Relaxed structures from a DFT study of an O vacancy near the interface of Al2SiO5 on GaN(0001)

They can include metastable forms and reference structures, such as a clean host or a free molecule. Learned potentials proposed many of the starting structures, and made any amorphous part.

A reaction's end (Al30Ga75H5N75O75Si15, charge +1), relaxed in r2SCAN:
275
Lattice="11.4785 0 0 -0.4415 11.47 0 0.5053 -0.5656 23.5528" pbc="T T T"
N 3.591 0.926 0.027
N 7.237 8.603 0.048
N 0.989 10.133 0.04
N 0.475 1.668 0.073
N 2.701 3.968 0.075
N 8.076 5.545 0.069
N 10.285 7.84 0.054
N 9.381 10.868 0.083
Ga 8.46 0.706 0.536
Ga 5.387 1.499 0.493
Ga 3.627 7.53 0.541
Ga 7.572 3.738 0.576
Ga 4.514 4.516 0.569
Ga 1.41 5.298 0.61
Ga 9.875 6.003 0.603
Ga 6.695 6.822 0.625
Ga 5.845 9.822 0.577
Ga 2.81 10.558 0.598
Ga 2.253 2.199 0.69
Ga 10.709 3.009 0.679
Ga 0.583 8.327 0.655
Ga 8.94 9.072 0.724
Ga -0.331 11.378 0.724
N 8.465 0.682 2.502
N 5.394 1.447 2.475
N 7.592 3.739 2.531
N 4.51 4.494 2.544
N 3.61 7.558 2.535
N 5.841 9.879 2.537
N 2.291 2.192 2.615
N 10.689 2.98 2.612
N 1.419 5.292 2.568
N 9.82 6.035 2.564
N 6.718 6.807 2.581
N 0.555 8.331 2.589
N 8.942 9.097 2.64
N 2.751 10.618 2.559
N -0.352 11.378 2.641
Ga 6.705 0.185 3.181
Ga 3.642 0.925 3.199
Ga 8.906 2.465 3.188
Ga 5.825 3.225 3.174
Ga 2.746 3.998 3.19
Ga 11.138 4.77 3.221
Ga 8.04 5.527 3.189
Ga 4.942 6.285 3.171
Ga 1.876 7.058 3.228
Ga 10.266 7.812 3.232
Ga 7.151 8.59 3.209
Ga 4.072 9.337 3.182
Ga 0.997 10.113 3.239
Ga 9.346 10.891 3.237
Ga 0.529 1.698 3.258
N 6.707 0.181 5.144
N 8.912 2.461 5.145
N 5.822 3.223 5.135
N 8.034 5.524 5.147
N 4.939 6.287 5.133
N 4.063 9.35 5.149
N 3.623 0.929 5.162
N 0.529 1.694 5.203
N 2.735 3.986 5.153
N 11.131 4.759 5.165
N 1.857 7.06 5.176
N 10.25 7.827 5.181
N 7.145 8.593 5.161
N 0.976 10.12 5.189
N 9.35 10.889 5.182
Ga 11.558 -0.09 5.832
Ga 8.468 0.688 5.809
Ga 5.381 1.448 5.795
Ga 2.302 2.206 5.814
Ga 10.677 2.975 5.793
Ga 7.586 3.736 5.775
Ga 4.501 4.508 5.773
Ga 1.42 5.268 5.789
Ga 9.803 6.034 5.781
Ga 6.698 6.803 5.775
Ga 3.632 7.564 5.79
Ga 0.539 8.338 5.819
Ga 8.908 9.099 5.805
Ga 5.822 9.865 5.796
Ga 2.743 10.617 5.82
N 10.679 2.974 7.747
N 7.582 3.733 7.734
N 4.492 4.508 7.73
N 1.417 5.269 7.736
N 9.807 6.033 7.724
N 6.69 6.807 7.732
N 3.627 7.56 7.741
N 11.541 -0.093 7.798
N 8.472 0.686 7.766
N 5.363 1.449 7.753
N 2.289 2.196 7.79
N 0.539 8.353 7.773
N 8.901 9.099 7.763
N 5.818 9.87 7.754
N 2.727 10.611 7.794
Ga 8.028 5.536 8.321
Ga 6.699 0.187 8.382
Ga 3.617 0.915 8.42
Ga 0.503 1.694 8.404
Ga 8.918 2.473 8.384
Ga 5.806 3.24 8.367
Ga 2.736 4.002 8.381
Ga 11.133 4.759 8.355
Ga 4.934 6.282 8.393
Ga 1.862 7.055 8.366
Ga 10.241 7.822 8.356
Ga 7.134 8.584 8.399
Ga 4.066 9.327 8.407
Ga 9.329 10.87 8.441
Ga 0.954 10.133 8.452
N 6.689 0.215 10.324
N 5.793 3.246 10.321
N 2.726 4.002 10.343
N 11.146 4.76 10.309
N 8.038 5.552 10.254
N 1.857 7.054 10.303
N 10.254 7.814 10.286
N 3.601 0.889 10.431
N 0.48 1.694 10.376
N 8.927 2.491 10.35
N 4.925 6.263 10.362
N 7.116 8.58 10.358
N 4.068 9.296 10.363
N 9.288 10.866 10.428
N 0.928 10.166 10.468
Ga 9.805 6.043 10.849
Ga 2.258 2.221 10.899
Ga 7.576 3.793 10.856
Ga 1.417 5.295 10.94
Ga 6.696 6.783 10.943
Ga 0.52 8.315 10.927
Ga 8.426 0.723 10.994
Ga 5.37 1.461 10.958
Ga 10.676 3.014 10.982
Ga 4.487 4.502 11.023
Ga 3.604 7.505 11.018
Ga 8.896 9.025 11.036
Ga 5.827 9.888 10.985
Ga 2.757 10.538 11.016
Ga 11.455 -0.052 11.083
H 9.039 8.717 12.528
O 7.537 3.829 12.705
O 9.784 5.688 12.698
O 6.821 6.414 12.738
O 0.735 8.187 12.726
O 5.801 10.334 12.734
O 5.355 1.795 12.843
O 2.183 2.177 12.76
O 4.163 4.388 12.849
O 1.22 5.465 12.846
O 8.291 1.078 12.871
O 11.07 3.189 12.884
O 3.414 7.433 12.888
H 3.287 8.875 12.894
O 3.088 9.922 12.865
O 11.059 0.396 12.966
Al 7.049 2.271 13.406
Al 0.573 1.828 13.547
Al 11.156 4.867 13.466
Al 8.193 5.43 13.506
Al 3.737 1.932 13.666
Al 2.153 6.636 13.831
Al 9.446 0.2 13.973
O 8.034 10.115 14.084
Si 0.55 8.904 14.173
Si 6.337 10.054 14.209
O 3.089 0.478 14.356
Si 4.296 4.676 14.418
Al 6.378 6.995 14.393
Si 2.452 10.358 14.368
O 10.499 9.088 14.531
O 8.162 7.064 14.653
O 5.902 8.591 14.708
O 8.744 4.499 14.89
O 5.581 5.498 14.901
Al 8.85 8.684 14.882
O 3.99 3.111 15.03
O 1.095 7.53 15.04
O 7.06 2.455 15.073
O 3.002 5.501 15.08
O 0.766 1.835 15.232
O 11.228 5.233 15.241
O 6.373 -0.317 15.302
O 9.648 0.814 15.55
O 3.232 9.852 15.679
Si 9.8 4.766 16.004
Al 0.117 6.773 16.445
Al 1.101 0.791 16.515
O 8.703 9.249 16.48
Si 6.673 2.554 16.571
O 0.655 10.538 16.617
Al 3.596 2.493 16.817
O 10.168 3.374 16.799
O 5.29 1.705 16.875
O 9.763 6.128 16.94
Al 6.204 -0.017 16.976
O 1.943 3.517 17.018
Al 2.891 5.146 16.963
Al 9.505 1.437 17.131
O 2.773 0.907 17.155
Al 2.904 10.604 17.218
O 6.851 3.943 17.304
O 1.518 6.205 17.384
O 7.597 1.393 17.463
O 11.265 8.152 17.469
Al 0.33 3.235 17.603
O 4.176 4.008 17.65
O 3.921 6.671 17.667
O 6.763 6.822 17.742
O 11.425 1.412 17.864
Si 0.478 9.507 17.864
Si 8.323 9.686 17.931
O 6.729 10.139 17.93
O 2.118 9.171 18.122
O 4.427 10.87 18.079
Al 8.498 6.715 18.231
O 9.46 -0.248 18.307
Al 2.419 7.407 18.411
Si 5.352 6.936 18.503
Al 5.682 4.151 18.595
O 8.599 8.397 18.874
O 9.199 2.484 19.065
O 11.373 4.082 19.063
O 11.414 10.309 19.125
Al 10.877 0.222 19.25
O 8.864 5.245 19.218
O 4.967 8.329 19.25
Al 5.481 10.032 19.237
Al 7.578 1.741 19.415
Si 9.808 4.002 19.518
O 5.413 5.632 19.54
O 6.237 2.839 19.628
O 7.08 0.145 20.05
O 2.074 6.991 20.01
O 10.713 0.93 20.917
O 5.348 10.02 21.082
O 10.152 3.704 21.151
O 1.754 -0.369 21.317
O 7.797 2.116 21.271
O 1.454 2.565 21.293
O 2.333 4.736 21.273
O 9.375 7.262 21.313
O 6.34 7.521 21.35
O 8.034 9.838 21.328
O 4.647 2.669 21.396
O 0.284 6.019 21.439
O 0.214 8.652 21.44
O 2.921 9.041 21.364
Si 6.283 2.981 21.497
Al 0.474 4.221 21.524
O 6.717 4.526 21.487
Al 5.662 5.898 21.507
Si 2.409 6.369 21.458
O 4.044 6.69 21.487
Si 6.756 10.786 21.502
Al 4.597 8.444 21.56
Al 9.507 2.114 21.671
Al 7.931 8.124 21.701
Al 0.868 1.002 21.776
Al 3.075 3.227 21.779
Si 10.869 7.306 21.846
Si 1.509 9.588 21.816
H 4.041 0.354 22.559
H 8.524 4.992 22.601
H 9.888 10.231 22.616
N 7.187 -0.338 23.258
N 6.341 2.689 23.388
N 2.308 6.523 23.353
N 9.478 1.923 23.507
N 11.681 4.16 23.477
N 5.471 5.72 23.524
N 4.624 8.74 23.506

A reaction's end (Al30Ga75H5N75O75Si15, charge +1), relaxed in r2SCAN:
275
Lattice="11.4785 0 0 -0.4415 11.47 0 0.5053 -0.5656 23.5528" pbc="T T T"
N 3.603 0.915 0.03
N 0.999 10.119 0.044
N 0.492 1.652 0.073
N 2.724 3.955 0.083
N 8.094 5.534 0.072
N 10.3 7.829 0.061
N 7.248 8.591 0.054
N 9.391 10.857 0.083
Ga 8.473 0.702 0.527
Ga 5.399 1.488 0.495
Ga 7.598 3.723 0.569
Ga 4.535 4.502 0.578
Ga 1.434 5.287 0.627
Ga 9.888 5.994 0.618
Ga 6.71 6.809 0.635
Ga 3.641 7.518 0.555
Ga 5.858 9.812 0.584
Ga 2.818 10.549 0.608
Ga 2.265 2.188 0.697
Ga 10.724 2.992 0.683
Ga 0.596 8.315 0.667
Ga 8.95 9.063 0.731
Ga -0.322 11.366 0.727
N 8.464 0.678 2.497
N 5.394 1.44 2.478
N 7.595 3.729 2.529
N 4.513 4.486 2.55
N 3.611 7.549 2.544
N 5.841 9.871 2.541
N 2.291 2.185 2.62
N 10.688 2.971 2.615
N 1.422 5.283 2.579
N 9.82 6.027 2.574
N 6.719 6.799 2.588
N 0.554 8.322 2.599
N 8.94 9.089 2.646
N 2.75 10.61 2.565
N -0.354 11.37 2.644
Ga 6.704 0.178 3.184
Ga 3.641 0.918 3.205
Ga 8.905 2.458 3.195
Ga 5.828 3.218 3.179
Ga 2.75 3.991 3.2
Ga 11.138 4.761 3.23
Ga 8.038 5.516 3.197
Ga 4.942 6.276 3.183
Ga 1.876 7.05 3.24
Ga 10.264 7.805 3.242
Ga 7.148 8.582 3.218
Ga 4.071 9.33 3.19
Ga 0.994 10.105 3.247
Ga 9.341 10.886 3.239
Ga 0.527 1.691 3.262
N 6.693 0.175 5.146
N 5.808 3.221 5.139
N 4.925 6.281 5.144
N 3.609 0.926 5.165
N 0.513 1.692 5.203
N 8.896 2.456 5.153
N 2.723 3.985 5.16
N 11.118 4.754 5.173
N 8.017 5.517 5.154
N 1.844 7.054 5.184
N 10.235 7.822 5.189
N 7.127 8.587 5.17
N 4.049 9.345 5.153
N 0.96 10.116 5.194
N 9.332 10.887 5.183
Ga 11.54 -0.091 5.831
Ga 8.448 0.683 5.818
Ga 5.368 1.446 5.798
Ga 2.284 2.205 5.814
Ga 10.66 2.971 5.803
Ga 7.568 3.732 5.787
Ga 4.486 4.503 5.791
Ga 1.407 5.264 5.802
Ga 9.785 6.027 5.788
Ga 6.681 6.797 5.79
Ga 3.618 7.561 5.801
Ga 0.524 8.332 5.826
Ga 8.89 9.096 5.809
Ga 5.804 9.861 5.809
Ga 2.729 10.613 5.824
N 7.55 3.73 7.747
N 1.391 5.268 7.75
N 9.773 6.026 7.73
N 6.659 6.803 7.747
N 3.602 7.562 7.747
N 11.508 -0.087 7.792
N 8.436 0.683 7.776
N 5.34 1.45 7.751
N 2.255 2.203 7.783
N 10.649 2.973 7.759
N 4.462 4.507 7.751
N 0.511 8.347 7.778
N 8.87 9.1 7.764
N 5.783 9.866 7.769
N 2.701 10.612 7.792
Ga 7.994 5.532 8.337
Ga 10.206 7.818 8.35
Ga 6.66 0.183 8.397
Ga 3.586 0.929 8.405
Ga 0.478 1.694 8.411
Ga 8.885 2.471 8.392
Ga 5.773 3.234 8.388
Ga 2.704 3.997 8.403
Ga 11.104 4.761 8.364
Ga 4.897 6.285 8.422
Ga 1.845 7.054 8.381
Ga 7.103 8.582 8.408
Ga 4.027 9.323 8.434
Ga 0.923 10.138 8.436
Ga 9.3 10.87 8.44
N 6.633 0.209 10.347
N 5.748 3.236 10.348
N 11.104 4.765 10.32
N 7.992 5.545 10.274
N 1.833 7.059 10.313
N 10.203 7.809 10.277
N 3.556 0.925 10.375
N 0.447 1.696 10.388
N 8.885 2.488 10.362
N 2.678 3.997 10.373
N 4.869 6.278 10.385
N 7.077 8.58 10.368
N 4.007 9.307 10.392
N 0.876 10.174 10.431
N 9.25 10.871 10.427
Ga 2.226 2.213 10.934
Ga 7.529 3.784 10.874
Ga 1.38 5.307 10.948
Ga 9.76 6.044 10.86
Ga 6.642 6.782 10.946
Ga 0.482 8.323 10.868
Ga 8.379 0.716 10.984
Ga 5.3 1.452 10.979
Ga 10.639 3.014 10.973
Ga 4.443 4.512 11.042
Ga 8.859 9.027 11.031
Ga 5.767 9.877 10.993
Ga 2.696 10.589 10.992
Ga 11.421 -0.055 11.078
Ga 3.554 7.54 11.131
H 9.036 8.763 12.529
O 7.465 3.794 12.728
O 9.721 5.685 12.715
O 6.757 6.412 12.747
O 0.669 8.19 12.657
O 2.142 2.01 12.814
O 5.765 10.214 12.766
O 2.961 10.596 12.811
O 8.22 1.022 12.872
O 5.267 1.681 12.905
O 11.021 3.179 12.88
O 4.141 4.308 12.859
O 1.174 5.425 12.859
O 3.441 7.267 12.945
O 11.017 0.372 12.993
Al 6.978 2.221 13.414
Al 11.099 4.857 13.467
Al 8.118 5.415 13.516
Al 0.484 1.83 13.585
Al 3.645 1.727 13.765
Al 2.205 6.496 13.854
Al 9.389 0.148 13.951
Si 0.535 8.783 14.127
O 7.986 10.039 14.127
Si 6.304 9.996 14.237
Si 2.302 10.372 14.241
Si 4.302 4.562 14.422
Al 6.277 6.972 14.397
O 10.51 8.997 14.571
O 8.057 7.075 14.672
O 2.715 0.47 14.786
O 5.729 8.568 14.803
O 8.708 4.515 14.898
O 5.572 5.42 14.904
Al 8.848 8.632 14.918
O 4.001 2.992 15.048
O 1.118 7.446 14.994
O 7.077 2.404 15.081
O 3.014 5.387 15.109
O 0.635 1.978 15.296
O 11.216 5.18 15.252
H 4.122 9.254 15.345
O 5.875 11.098 15.327
O 9.617 0.725 15.524
O 3.317 9.802 15.54
Si 9.774 4.729 16.012
Al 1.354 0.794 16.309
Al 0.138 6.719 16.435
O 8.724 9.212 16.506
Si 6.746 2.532 16.59
O 0.95 10.52 16.589
O 10.112 3.304 16.753
O 5.365 1.69 16.931
Al 3.682 2.487 16.894
O 9.78 6.106 16.939
Al 6.285 -0.02 17.009
O 2.02 3.475 17.022
Al 2.922 5.097 16.978
Al 9.582 1.372 17.096
Al 2.907 10.61 17.224
O 2.865 0.93 17.283
O 6.931 3.923 17.315
Al 0.351 3.129 17.43
O 1.556 6.184 17.373
O 11.317 8.168 17.377
O 7.663 1.355 17.464
O 4.251 4.009 17.667
O 3.966 6.639 17.656
O 11.468 1.333 17.769
O 6.801 6.783 17.756
Si 0.578 9.478 17.816
Si 8.375 9.651 17.965
O 6.779 10.116 17.959
O 4.468 10.791 18.018
O 2.21 9.103 18.083
O 9.518 -0.299 18.325
Al 8.536 6.672 18.251
Al 2.472 7.351 18.418
Si 5.389 6.904 18.512
Al 5.76 4.144 18.607
O 11.408 4.023 18.89
O 8.648 8.352 18.895
O 9.258 2.434 19.081
O 0.035 10.302 19.051
Al 10.968 0.218 19.198
O 8.923 5.198 19.214
O 4.992 8.299 19.238
Al 5.504 9.994 19.235
Al 7.634 1.723 19.428
Si 9.896 3.957 19.458
O 6.291 2.824 19.632
O 5.446 5.612 19.556
O 2.095 6.961 20.01
O 7.086 0.141 20.056
O 10.773 0.902 20.887
O 10.261 3.678 21.098
O 5.356 10 21.073
O 1.786 -0.391 21.312
O 7.845 2.11 21.276
O 1.496 2.552 21.314
O 2.358 4.725 21.295
O 9.39 7.237 21.326
O 8.038 9.818 21.322
O 4.683 2.669 21.39
O 6.353 7.508 21.358
O 0.223 8.64 21.437
O 2.929 9.004 21.37
Si 6.323 2.971 21.5
O 6.748 4.519 21.495
Al 5.681 5.883 21.524
O 0.317 6.009 21.453
Si 2.425 6.359 21.471
O 4.062 6.675 21.493
Si 6.764 10.771 21.502
Al 9.568 2.101 21.634
Al 0.52 4.208 21.578
Al 4.611 8.427 21.581
Al 7.947 8.107 21.709
Al 0.905 0.985 21.773
Al 3.113 3.216 21.787
Si 1.523 9.568 21.821
Si 10.885 7.29 21.855
H 4.049 0.341 22.563
H 8.54 4.989 22.604
H 9.901 10.218 22.616
N 7.197 -0.351 23.256
N 6.364 2.675 23.388
N 2.326 6.513 23.366
N 9.507 1.914 23.483
N 11.701 4.15 23.501
N 5.486 5.708 23.532
N 4.636 8.73 23.515

A reaction's end (Al30Ga75H5N75O75Si15, charge +1), relaxed in r2SCAN:
275
Lattice="11.4785 0 0 -0.4415 11.47 0 0.5053 -0.5656 23.5528" pbc="T T T"
N 3.571 0.93 0.026
N 7.214 8.603 0.041
N 0.969 10.131 0.048
N 0.455 1.675 0.087
N 2.68 3.972 0.071
N 8.054 5.547 0.068
N 10.264 7.843 0.054
N 9.362 10.872 0.08
Ga 8.439 0.705 0.537
Ga 5.368 1.501 0.487
Ga 3.601 7.533 0.532
Ga 7.55 3.743 0.582
Ga 4.492 4.518 0.567
Ga 1.391 5.304 0.606
Ga 9.854 6.006 0.604
Ga 6.671 6.823 0.62
Ga 5.822 9.821 0.569
Ga 2.791 10.561 0.6
Ga 2.236 2.204 0.694
Ga 10.69 3.016 0.688
Ga 0.565 8.325 0.658
Ga 8.917 9.075 0.721
Ga -0.35 11.381 0.728
N 8.448 0.685 2.501
N 5.38 1.45 2.469
N 7.575 3.742 2.533
N 4.494 4.497 2.539
N 3.594 7.561 2.527
N 5.824 9.882 2.528
N 2.277 2.197 2.616
N 10.673 2.986 2.617
N 1.403 5.295 2.563
N 9.804 6.037 2.563
N 6.701 6.809 2.575
N 0.539 8.333 2.59
N 8.925 9.1 2.635
N 2.737 10.622 2.558
N -0.368 11.382 2.643
Ga 6.689 0.187 3.179
Ga 3.628 0.929 3.199
Ga 8.89 2.468 3.191
Ga 5.809 3.228 3.174
Ga 2.731 4.004 3.191
Ga 11.125 4.776 3.225
Ga 8.024 5.53 3.188
Ga 4.925 6.288 3.17
Ga 1.862 7.06 3.227
Ga 10.25 7.816 3.231
Ga 7.134 8.593 3.204
Ga 4.057 9.339 3.179
Ga 0.982 10.116 3.239
Ga 9.33 10.894 3.236
Ga 0.514 1.703 3.259
N 6.698 0.184 5.138
N 8.902 2.464 5.146
N 5.811 3.228 5.132
N 8.023 5.526 5.144
N 4.927 6.291 5.13
N 4.054 9.353 5.144
N 3.613 0.936 5.159
N 0.518 1.701 5.201
N 2.722 3.995 5.152
N 11.124 4.764 5.169
N 1.848 7.063 5.173
N 10.239 7.83 5.177
N 7.134 8.596 5.154
N 0.965 10.125 5.185
N 9.338 10.894 5.178
Ga 11.547 -0.083 5.828
Ga 8.457 0.691 5.811
Ga 5.373 1.452 5.792
Ga 2.291 2.215 5.813
Ga 10.667 2.981 5.797
Ga 7.576 3.739 5.776
Ga 4.49 4.512 5.774
Ga 1.414 5.277 5.799
Ga 9.792 6.037 5.779
Ga 6.688 6.806 5.772
Ga 3.622 7.568 5.793
Ga 0.53 8.341 5.815
Ga 8.896 9.103 5.799
Ga 5.814 9.868 5.794
Ga 2.735 10.621 5.815
N 5.363 1.452 7.747
N 7.577 3.732 7.733
N 4.484 4.51 7.728
N 9.8 6.033 7.72
N 6.687 6.809 7.725
N 3.623 7.567 7.741
N 5.817 9.872 7.749
N 11.531 -0.081 7.789
N 8.466 0.69 7.768
N 2.279 2.21 7.787
N 10.674 2.981 7.753
N 1.417 5.284 7.751
N 0.532 8.356 7.766
N 8.896 9.105 7.753
N 2.723 10.616 7.781
Ga 8.021 5.536 8.316
Ga 10.232 7.826 8.343
Ga 6.694 0.186 8.384
Ga 3.611 0.925 8.403
Ga 0.499 1.7 8.407
Ga 8.914 2.474 8.389
Ga 5.798 3.243 8.367
Ga 2.732 4.01 8.395
Ga 11.131 4.767 8.357
Ga 4.93 6.284 8.393
Ga 1.863 7.075 8.385
Ga 7.133 8.585 8.397
Ga 4.065 9.334 8.408
Ga 0.947 10.141 8.434
Ga 9.325 10.871 8.439
N 8.038 5.541 10.247
N 6.689 0.21 10.331
N 5.787 3.249 10.32
N 11.153 4.771 10.315
N 4.928 6.265 10.346
N 1.864 7.095 10.333
N 10.243 7.812 10.265
N 3.599 0.914 10.385
N 0.48 1.699 10.387
N 8.932 2.486 10.362
N 2.721 4.015 10.37
N 7.126 8.574 10.354
N 4.077 9.319 10.355
N 0.915 10.178 10.425
N 9.289 10.863 10.429
Ga 9.798 6.047 10.837
Ga 5.362 1.46 10.935
Ga 2.266 2.219 10.904
Ga 7.571 3.784 10.851
Ga 1.422 5.328 10.936
Ga 6.694 6.776 10.927
Ga 0.503 8.345 10.907
Ga 8.428 0.712 10.995
Ga 10.684 3.025 10.987
Ga 4.49 4.518 11.04
Ga 8.902 9.018 11.036
Ga 5.828 9.88 10.99
Ga 2.742 10.567 10.998
Ga 11.458 -0.057 11.073
Ga 3.634 7.552 11.061
H 9.101 8.729 12.538
O 7.529 3.788 12.704
O 9.767 5.663 12.68
O 6.847 6.398 12.722
O 0.4 8.28 12.72
O 5.382 1.714 12.833
O 2.211 2.052 12.773
O 3.63 7.133 12.834
O 2.95 10.144 12.765
O 5.979 10.221 12.754
O 8.297 1.033 12.891
O 11.118 3.205 12.897
O 4.205 4.218 12.879
O 1.223 5.512 12.865
O 11.057 0.372 12.991
Al 7.05 2.224 13.404
Al 11.153 4.902 13.463
Al 8.185 5.374 13.495
Al 0.58 1.811 13.551
Al 3.783 1.907 13.668
Al 2.411 6.452 13.788
Al 9.457 0.207 13.997
Si 0.597 8.874 14.177
Si 6.476 9.977 14.241
O 8.215 10.016 14.168
Si 2.481 10.454 14.253
Si 4.391 4.568 14.44
Al 6.385 6.96 14.366
O 3.226 0.526 14.578
O 8.163 6.988 14.675
O 5.981 8.554 14.795
O 8.77 4.446 14.875
O 5.656 5.43 14.882
O 1.721 7.721 14.922
O 10.781 8.224 15.046
Al 8.961 8.518 14.992
O 7.032 2.443 15.071
O 4.053 3.041 15.066
O 3.086 5.386 15.095
O 0.781 1.79 15.233
O 11.191 5.36 15.22
O 6.495 -0.356 15.293
H 2.442 8.319 15.353
O 9.648 0.83 15.575
O 3.114 9.731 15.6
Si 9.798 4.797 15.991
Al 11.365 6.924 16.441
Al 1.068 0.751 16.532
O 8.851 9.233 16.537
Si 6.659 2.536 16.573
O 0.475 10.498 16.615
Al 3.591 2.435 16.82
O 10.197 3.424 16.797
O 5.298 1.658 16.894
O 9.681 6.156 16.947
Al 6.281 -0.038 16.961
O 1.927 3.49 17.023
Al 2.842 5.122 16.953
O 2.742 0.838 17.195
Al 9.512 1.461 17.154
O 1.429 6.234 17.203
Al 2.957 10.579 17.166
O 6.83 3.923 17.309
O 7.606 1.38 17.46
Al 0.324 3.249 17.625
O 4.151 3.976 17.642
O 3.819 6.657 17.672
O 6.685 6.787 17.747
O 11.36 8.109 17.748
O 11.403 1.43 17.873
Si 0.479 9.558 17.937
O 6.771 10.107 17.918
Si 8.361 9.664 17.966
O 4.478 10.813 17.999
O 2.135 9.215 18.083
Al 8.407 6.677 18.262
Al 2.245 7.394 18.346
O 9.475 -0.273 18.351
Si 5.264 6.91 18.503
Al 5.648 4.131 18.593
O 8.554 8.351 18.897
O 9.196 2.474 19.041
O 11.362 4.091 19.088
O 8.823 5.216 19.222
O 4.944 8.317 19.24
Al 5.497 9.998 19.211
O 0.002 10.398 19.194
Al 10.871 0.259 19.279
Al 7.568 1.735 19.419
Si 9.79 3.994 19.525
O 5.344 5.606 19.537
O 6.223 2.828 19.626
O 7.067 0.136 20.034
O 2.032 6.967 19.963
O 10.698 0.945 20.943
O 5.325 10.013 21.056
O 10.125 3.703 21.155
O 7.788 2.116 21.263
O 1.437 2.567 21.293
O 2.306 4.74 21.263
O 9.353 7.251 21.315
O 6.313 7.51 21.34
O 8.007 9.826 21.316
O 1.767 -0.355 21.359
O 4.627 2.683 21.388
O 0.274 6.031 21.44
Si 2.369 6.378 21.431
O 0.182 8.666 21.442
O 2.878 9.01 21.354
Si 6.265 2.985 21.494
Al 0.456 4.225 21.523
O 6.697 4.531 21.473
Al 5.625 5.892 21.504
O 4.007 6.691 21.468
Al 4.566 8.441 21.543
Si 6.732 10.778 21.491
Al 9.489 2.117 21.697
Al 7.905 8.113 21.695
Al 0.86 1.009 21.795
Al 3.056 3.236 21.776
Si 10.847 7.313 21.849
Si 1.486 9.589 21.827
H 4.013 0.357 22.558
H 8.502 4.992 22.599
H 9.871 10.234 22.614
N 7.166 -0.338 23.245
N 2.285 6.526 23.345
N 6.323 2.692 23.38
N 9.455 1.927 23.523
N 11.659 4.163 23.473
N 5.445 5.721 23.514
N 4.601 8.744 23.491
